| compound | space group | theory | ΔEf [eV per atom] |
|---|---|---|---|
| Ti3RuO8 | Immm, orthorhombic | r2SCAN | -2.75 |
| BaAu2GeSe3S | P1, triclinic | r2SCAN+rVV10 | -0.79 |
| ZnAl2Se2S2 | C2, monoclinic | r2SCAN | -1.09 |
| Ba3Sc(CO3)F7 | Cmcm | r2SCAN | -3.66 |